Simulation summary

Ta2NiP (Amm2) by r²SCAN → formation energy -0.74 eV/atom
chromium osmium oxide (Cr3OsO8) (#47) by r²SCAN → formation energy -1.91 eV/atom
Cd2VO3(PO4) (#8) by r2SCAN+U → formation energy -2.16 eV/atom
lithium ruthenium zinc phosphide (LiRu2ZnP2) (#99) by r²SCAN → formation energy -0.61 eV/atom
chalcopyrite copper aluminium diselenide by HSE06 → formation energy -0.81 eV/atom
SbAsO3 (#14) by r²SCAN → formation energy -1.32 eV/atom
Ba3Ga2O5Cl2 (#139) by r²SCAN → formation energy -2.59 eV/atom
BaUTiO6 (P4/nmm) by r2SCAN+U → formation energy -3.29 eV/atom